Calculated properties

a collision-limit estimate on PBE0-D3(BJ) run on gas-phase reaction InBr3(PH3) → InBr3 + PH3 (remark: not checked against measurements) finished: upper bound on log10(k∞/s⁻¹) at 200 °C = 9.7, upper bound on log10(k∞/s⁻¹) at 300 °C = 11.0, upper bound on log10(k∞/s⁻¹) at 400 °C = 11.9
a collision-limit estimate on PBE0-D3(BJ) run on gas-phase reaction [Sn(NEtMe)2]2 → 2 Sn(NEtMe)2 (remark: not checked against measurements) finished: upper bound on log10(k∞/s⁻¹) at 200 °C = 6.7, upper bound on log10(k∞/s⁻¹) at 300 °C = 9.0, upper bound on log10(k∞/s⁻¹) at 400 °C = 10.6
a collision-limit estimate on r2SCAN-D4//PBE0-D3(BJ) run on gas-phase reaction Te(NH2)2 → Te(NH2) + NH2 (remark: not checked against measurements) finished: upper bound on log10(k∞/s⁻¹) at 200 °C = -5.3, upper bound on log10(k∞/s⁻¹) at 300 °C = -1.2, upper bound on log10(k∞/s⁻¹) at 400 °C = 1.6
a collision-limit estimate on PBE0-D3(BJ) run on gas-phase reaction Fe(CO)4(thf) → Fe(CO)3(thf) + CO, thf: tetrahydrofuran (remark: not checked against measurements; a ground state's spin is unsure) finished: upper bound on log10(k∞/s⁻¹) at 200 °C = 8.3, upper bound on log10(k∞/s⁻¹) at 300 °C = 10.3, upper bound on log10(k∞/s⁻¹) at 400 °C = 11.7
a collision-limit estimate on ωB97M-V//PBE0-D3(BJ) run on gas-phase reaction GeBr → Ge + Br (remark: not checked against measurements) finished: upper bound on log10(k∞/s⁻¹) at 200 °C = -21.5, upper bound on log10(k∞/s⁻¹) at 300 °C = -15.3, upper bound on log10(k∞/s⁻¹) at 400 °C = -10.8
a collision-limit estimate on r2SCAN-D4//PBE0-D3(BJ) run on gas-phase reaction TiCl3(hfac) → TiCl3 + hfac, hfac: hexafluoroacetylacetonato (remark: not checked against measurements) finished: upper bound on log10(k∞/s⁻¹) at 200 °C = -21.9, upper bound on log10(k∞/s⁻¹) at 300 °C = -14.4, upper bound on log10(k∞/s⁻¹) at 400 °C = -9.2
a collision-limit estimate on ωB97M(2)//PBE0-D3(BJ) run on the gas-phase reaction Zn(nacnac)2 → Zn(nacnac) + nacnac, nacnac: N,N'-dimethyl-2,4-pentanediiminato (remark: not checked against measurements) finished: upper bound on log10(k∞/s⁻¹) at 200 °C = -24.0, upper bound on log10(k∞/s⁻¹) at 300 °C = -16.1, upper bound on log10(k∞/s⁻¹) at 400 °C = -10.5
a collision-limit estimate on PBE0-D3(BJ) run on the gas-phase reaction W(OtBu)5 → W(OtBu)4 + OtBu (remark: not checked against measurements) finished: upper bound on log10(k∞/s⁻¹) at 200 °C = -9.3, upper bound on log10(k∞/s⁻¹) at 300 °C = -3.9, upper bound on log10(k∞/s⁻¹) at 400 °C = -0.2
a collision-limit estimate on r2SCAN-D4//PBE0-D3(BJ) run on gas-phase reaction AlH2(OEt) → AlH2 + OEt (remark: not checked against measurements) finished: upper bound on log10(k∞/s⁻¹) at 200 °C = -31.4, upper bound on log10(k∞/s⁻¹) at 300 °C = -22.7, upper bound on log10(k∞/s⁻¹) at 400 °C = -16.5
a collision-limit estimate on r2SCAN-D4//PBE0-D3(BJ) run on gas-phase reaction [Mg(acac)2]2 → 2 Mg(acac)2, acac: acetylacetonato (remark: not checked against measurements) finished: upper bound on log10(k∞/s⁻¹) at 200 °C = 5.6, upper bound on log10(k∞/s⁻¹) at 300 °C = 8.0, upper bound on log10(k∞/s⁻¹) at 400 °C = 9.7
a collision-limit estimate on PBE0-D3(BJ) run on the gas-phase reaction AsH2(OSiMe3) → AsH2 + OSiMe3 (remark: not checked against measurements) finished: upper bound on log10(k∞/s⁻¹) at 200 °C = -17.1, upper bound on log10(k∞/s⁻¹) at 300 °C = -10.9, upper bound on log10(k∞/s⁻¹) at 400 °C = -6.6
a collision-limit estimate on r2SCAN-D4//PBE0-D3(BJ) run on gas-phase reaction Fe(CO)4(N2) → Fe(CO)4 + N2 (remark: not checked against measurements; a ground state's spin is unsure) finished: upper bound on log10(k∞/s⁻¹) at 200 °C = 10.8, upper bound on log10(k∞/s⁻¹) at 300 °C = 12.2, upper bound on log10(k∞/s⁻¹) at 400 °C = 13.1
a collision-limit estimate on ωB97M-V//PBE0-D3(BJ) run on gas-phase reaction Pd(EtCp)2 → Pd(EtCp) + EtCp (remark: not checked against measurements; a ground state's spin is unsure) finished: upper bound on log10(k∞/s⁻¹) at 200 °C = -5.4, upper bound on log10(k∞/s⁻¹) at 300 °C = -0.9, upper bound on log10(k∞/s⁻¹) at 400 °C = 2.2
a collision-limit estimate on ωB97M(2)//PBE0-D3(BJ) run on the gas-phase reaction Hf(NMe2)4(py) → Hf(NMe2)4 + pyridine, py: pyridine (remark: not checked against measurements) finished: upper bound on log10(k∞/s⁻¹) at 200 °C = 12.7
a collision-limit estimate on ωB97M(2)//PBE0-D3(BJ) run on the gas-phase reaction MoEtCl5 → MoCl5 + Et (remark: not checked against measurements) finished: upper bound on log10(k∞/s⁻¹) at 200 °C = 12.4
a collision-limit estimate on PBE0-D3(BJ) run on gas-phase reaction Pb(NMe2)4 → Pb(NMe2)3 + NMe2 (remark: not checked against measurements) finished: upper bound on log10(k∞/s⁻¹) at 200 °C = 12.9
a collision-limit estimate on CCSD(T)//PBE0-D3(BJ) run on the gas-phase reaction Rh(MeCp)(CO)2 → Rh(MeCp)(CO) + CO (remark: not checked against measurements; a ground state's spin is unsure) finished: upper bound on log10(k∞/s⁻¹) at 200 °C = -6.5, upper bound on log10(k∞/s⁻¹) at 300 °C = -2.3, upper bound on log10(k∞/s⁻¹) at 400 °C = 0.7
a collision-limit estimate on r2SCAN-D4//PBE0-D3(BJ) run on gas-phase reaction Co(C2Me2)(CO)2(NO) → Co(C2Me2)(CO)(NO) + CO, C2Me2: 2-butyne (remark: not checked against measurements; the functionals disagree widely; the program warned about an electronic state) finished: upper bound on log10(k∞/s⁻¹) at 200 °C = 6.3, upper bound on log10(k∞/s⁻¹) at 300 °C = 8.2, upper bound on log10(k∞/s⁻¹) at 400 °C = 9.5
a collision-limit estimate on ωB97M(2)//PBE0-D3(BJ) run on the gas-phase reaction GaCl2(OH) → GaCl2 + OH (remark: not checked against measurements) finished: upper bound on log10(k∞/s⁻¹) at 200 °C = -28.6, upper bound on log10(k∞/s⁻¹) at 300 °C = -20.5, upper bound on log10(k∞/s⁻¹) at 400 °C = -14.9
a collision-limit estimate on CCSD(T)//PBE0-D3(BJ) run on gas-phase reaction [ZnBr2]2 → 2 ZnBr2 (remark: not checked against measurements) finished: upper bound on log10(k∞/s⁻¹) at 200 °C = 7.2, upper bound on log10(k∞/s⁻¹) at 300 °C = 8.9, upper bound on log10(k∞/s⁻¹) at 400 °C = 10.0
a collision-limit estimate on r2SCAN-D4//PBE0-D3(BJ) run on gas-phase reaction Ge(iPr-fmd)2 → Ge(iPr-fmd) + iPr-fmd, iPr-fmd: N,N'-diisopropylformamidinato (remark: not checked against measurements) finished: upper bound on log10(k∞/s⁻¹) at 200 °C = -9.0, upper bound on log10(k∞/s⁻¹) at 300 °C = -3.6, upper bound on log10(k∞/s⁻¹) at 400 °C = 0.2
a collision-limit estimate on r2SCAN-D4//PBE0-D3(BJ) run on the gas-phase reaction SnCl2 → SnCl + Cl (remark: not checked against measurements; spin-orbit coupling is treated only roughly) finished: upper bound on log10(k∞/s⁻¹) at 200 °C = -26.7, upper bound on log10(k∞/s⁻¹) at 300 °C = -19.3, upper bound on log10(k∞/s⁻¹) at 400 °C = -14.1
a collision-limit estimate on r2SCAN-D4//PBE0-D3(BJ) run on the gas-phase reaction AlMe(OH)2 → Al(OH)2 + Me (remark: not checked against measurements) finished: upper bound on log10(k∞/s⁻¹) at 200 °C = -18.1, upper bound on log10(k∞/s⁻¹) at 300 °C = -11.9, upper bound on log10(k∞/s⁻¹) at 400 °C = -7.5
a collision-limit estimate on ωB97M(2)//PBE0-D3(BJ) run on gas-phase reaction Sc(nPr)Cl2 → ScCl2 + nPr (remark: not checked against measurements) finished: upper bound on log10(k∞/s⁻¹) at 200 °C = -12.1, upper bound on log10(k∞/s⁻¹) at 300 °C = -6.5, upper bound on log10(k∞/s⁻¹) at 400 °C = -2.7